Simulation summary

HfO2(-111) (monoclinic, hydroxylated, 2.3 terminal OH nm⁻² + 2.3 bridging OH nm⁻²), C atom (in C12H30HfN3; bonded to 2 H, N, C and Hf) of the adsorbed product of the step O-H* + Hf(NEt2)4 → O-Hf(NEt2)3* + HNEt2, areal coverage of 0.76 per square nanometer / r2SCAN ΔSCF on r2SCAN+rVV10 geometries (remark: not checked against measurements; the product may have lower forms) / core-level C 1s binding-energy shift (relative to C bonded to 2 H, N and C in gaseous Hf(NEt2)4, a mean over 8 such atoms) 0.03 eV / initial-state part of the C 1s shift (relative to C bonded to 2 H, N and C in gaseous Hf(NEt2)4, a mean over 8 such atoms) 1.16 eV / final-state (screening) part of the C 1s shift (relative to C bonded to 2 H, N and C in gaseous Hf(NEt2)4, a mean over 8 such atoms) -1.13 eV
Pt3Ge2 (Cmcm) / TASK (remark: not checked against measurements; the lattice has imaginary phonons at 295 K in one or more functionals) / G/A (ballistic) across (001) 0.518 ×10¹⁵ S/m² / G/A (ballistic) across (100) 0.731 ×10¹⁵ S/m² / G/A (ballistic) across (010) 0.499 ×10¹⁵ S/m² / G/A (ballistic) across (110) 0.712 ×10¹⁵ S/m² / G/A (ballistic) across (101) 0.686 ×10¹⁵ S/m² / G/A (ballistic) across (011) 0.513 ×10¹⁵ S/m²
Si, arsenic substitutional next to interstitial silicon, total spin moment of 0 μB in the +1 charge state and 1 μB in the 0 charge state / DD-r2SCAN (remark: it has rearranged away from the named sites; one vibration describes it poorly; such values missed their lab check) / Huang–Rhys factor on the q = +1 potential energy surface, starting from the q = 0 structure 20 / accepting-mode phonon energy ħΩ for charge state +1, along the +1/0 configuration coordinate 13 meV / Huang–Rhys factor on the q = 0 potential energy surface, starting from the q = +1 structure 25 / accepting-mode phonon energy ħΩ for charge state 0, along the +1/0 configuration coordinate 14 meV / FWHM at 0 K of the luminescence from electron capture by a centre of charge +1 0.07 eV
α-AlF3(01-12) with one extra AlF3 formula unit, ligand transfer F* + Hhfac → hfac* + HF, which hands hfac to the added Al atom (originally bonded to 5 F), surface unit cell of 1.92 nm² / ωB97M-V//r2SCAN+rVV10 (remark: not checked against measurements) / adsorption energy before reaction (negative if bound) -1.78 eV / ΔE_rxn (separated reactants → adsorbed products, before desorption) 0.18 eV / energy of reaction from isolated reactants to desorbed products, with the surface in its most stable structure found -0.64 eV
TiAl (P4/mmm), L10 structure, in compression along [001], other stresses relaxed / RPBE (remark: past the first instability in r2SCAN) / true compressive stress at 12% compression 9.14 GPa / true compressive stress at 12.9% compression 9.26 GPa / true compressive stress at 14% compression 9.12 GPa / true compressive stress at 16% compression 7.87 GPa
4H-SiC, aluminum at the silicon position next to oxygen at the carbon position, 4H polytype, charge -1, on the Si site with 4 C at 1.88 to 1.89 Å and the C site with 4 Si at 1.88 to 1.90 Å, atom: Si with 1 O at 1.75 Å and 3 C at 1.86 to 1.89 Å, 1.8 Å from the defect / DFT (r2SCAN) / ground-state Bader charge of Si 2.79 e / Bader charge difference Δq of Si (defective minus pristine crystal) 0.05 e
Pt (Fm-3m), manganese replacing platinum at the 60-degree (1/2)⟨110⟩ dislocation, 1/2⟨110⟩(111) slip system, dislocation line along ⟨110⟩, one defect every 8.3 Å along the dislocation / DFT-PBEsol / dNN(Mn) at the dislocation core 2.67 Å / q_Löwdin(Mn) at the dislocation core 0.56 e / m_Hirshfeld(Mn) at the dislocation core 3.49 μ_B / distance of the lowest-energy site from the dislocation core centre 5.3 Å / excess Voronoi volume of its most stable site in the clean dislocation core -1.1 %
amorphous indium gallium oxide with an atomic In:Ga ratio of 1:2, O atom (bonded to 1 In and 2 Ga; to 2 In and 1 Ga without the defect; 1.89 Å from the defect) at an O vacancy (charge 0; the missing O was bonded to 3 Ga; nearest metals Ga at 1.5 Å, Ga at 1.6 Å, Ga at 2.6 Å, In at 3.1 Å and Ga at 3.4 Å) / DFT (r2SCAN) (remark: not checked against measurements; a learned potential made the glass; with the core hole its sign may differ) / O 1s binding energy shift without final-state effects, relative to the O average in the defect-free film -0.55 eV / defect-induced initial-state shift in the O 1s binding energy of the same atom -0.27 eV
Co (Fm-3m), copper as a solute on the (111) face, Cu substituting for a mid-terrace surface Co atom on unreconstructed vicinal (332), close-packed B-type steps (triangular microfacet), terrace width 11.3 Å, one Cu per 7.3 Å of step / DFT-PBEsol / atomic magnetic moment of copper 0.1 μ_B
WSe2, PKA on the Se sublattice, 2H polytype, bonded to 3 W, 168-atom cell at 0 K, r2SCAN+rVV10 lattice, recoil about 3° off [11-20] and 47° from a bonded neighbour, impact parameter 0.2 Å to the Se atom 3.3 Å ahead / r2SCAN molecular dynamics (remark: not checked against measurements; from the kinematics of one head-on collision with a free atom) / lowest Xe ion impact energy that can deliver the threshold recoil for any residual damage 30.3 eV / minimum incident electron energy to transfer the threshold displacement energy (any surviving defect) 632 keV
CH2C(CH2)NC(CH2)N adsorbed on Ni/Si-terminated NiSi(010) (axes b < a < c) / RPBE//rev-vdW-DF2 (remark: the same calculation in rev-vdW-DF2 missed its lab check; the surface itself rearranges) / energy of formation from CH4(g), NH3(g) and H2(g) 7.14 eV
Me-amd adsorbed on Ru(10-15) precovered with 17.7 Si per nm², 1.69 nm² cell, Me-amd: N,N'-dimethylacetamidinate / RPBE//rev-vdW-DF2 (remark: the same calculation in rev-vdW-DF2 missed its lab check on clean surfaces; the surface itself rearranges; the layer rearranges into a lower form than its reference; the layer is metastable; the clean surface's cell may differ in width) / change in adsorbate binding energy from the clean surface (positive = weakened, negative = strengthened) 0.37 eV